r2SCAN run on A15 tungsten (211) surface finished: work function φ = 4.5 eV; vs experiment: W (Im-3m): work function 4.5 eV ((211) face, photoelectric)
r2SCAN run on La2Ir2Ga (130) surface (Cmce, no. 64) finished: work function φ = 2.9 eV
r2SCAN run on Mn4Co5Ga (P4/mmm), (102) surface finished: work function φ = 4.1 eV
r2SCAN run on Tb2Ir2Sn (C2/c), (11-1) surface finished: work function φ = 3.6 eV
PBEsol run on Co5Ga6 (Immm), (123) surface, no spin finished: work function φ = 4.8 eV
r2SCAN run on Ti3Zn2N (P4132), (110) surface finished: work function φ = 4.0 eV
r²SCAN+rVV10 run on In5Se8 (100) surface (F-43m, no. 216) finished: work function φ = 6.1 eV
r2SCAN run on V6IrAl (110) surface (Pm-3, no. 200) finished: work function φ = 3.9 eV
r2SCAN run on Nb6IrAu (Pm-3), (210) surface finished: work function φ = 4.2 eV
PBEsol run on orthorhombic perovskite CaVO3 (120) surface finished: work function φ = 4.1 eV
r2SCAN run on ZrAl2Ge (112) surface (I4/mmm, no. 139) finished: work function φ = 4.3 eV
r2SCAN run on YAl2Si2 (P-3m1), (10-12) surface finished: work function φ = 4.3 eV